DFT results

[DFT (r2SCAN)] Ga6Fe6Zr in Immm: average QTAIM charge of Zr = 1.53 e, average QTAIM charge of Fe = -0.06 e, average QTAIM charge of Ga = -0.19 e
[r2SCAN+U] PaGeMoO6 in P-31c: average QTAIM charge of Pa = 2.98 e, average QTAIM charge of Ge = 2.51 e, average QTAIM charge of Mo = 2.06 e, average QTAIM charge of O = -1.26 e
[DFT (r2SCAN)] NbPbRbO4 in P21/m: average QTAIM charge of Rb = 0.88 e, average QTAIM charge of Pb = 1.31 e, average QTAIM charge of Nb = 2.64 e, average QTAIM charge of O = -1.21 e
[DFT (r2SCAN)] GaMoTi2 in P4/mmm: average QTAIM charge of Ti = 1.13 e, average QTAIM charge of Mo = -1.16 e, average QTAIM charge of Ga = -1.09 e
[DFT (r2SCAN)] In2AuNa in Cmcm: average QTAIM charge of Na = 0.82 e, average QTAIM charge of Au = -1.19 e, average QTAIM charge of In = 0.18 e
[DFT (r2SCAN)] CuCoSc2 in P4/mmm: average QTAIM charge of Sc = 1.45 e, average QTAIM charge of Co = -1.55 e, average QTAIM charge of Cu = -1.36 e
[r2SCAN+rVV10] Sn6Te5S in C2/m: average QTAIM charge of Sn = 0.75 e, average QTAIM charge of Te = -0.69 e, average QTAIM charge of S = -1.01 e
[r2SCAN+rVV10] Ga2Ba5Se8 in Cmce: average QTAIM charge of Ba = 1.45 e, average QTAIM charge of Ga = 1.05 e, average QTAIM charge of Se = -1.17 e
[DFT (r2SCAN)] Rh2Cr2N in R-3m: average QTAIM charge of Cr = 1.12 e, average QTAIM charge of Rh = -0.37 e, average QTAIM charge of N = -1.51 e
[r2SCAN+U+rVV10] K6FeCl8 in Immm: average QTAIM charge of K = 0.85 e, average QTAIM charge of Fe = 1.38 e, average QTAIM charge of Cl = -0.81 e
[r2SCAN+U] Mn4MgSi8O22 in P1: average QTAIM charge of Mg = 1.76 e, average QTAIM charge of Mn = 1.73 e, average QTAIM charge of Si = 3.33 e, average QTAIM charge of O = -1.61 e
[r2SCAN+U+rVV10] V3Na2Br8 in R-3m: average QTAIM charge of Na = 0.88 e, average QTAIM charge of V = 1.35 e, average QTAIM charge of Br = -0.73 e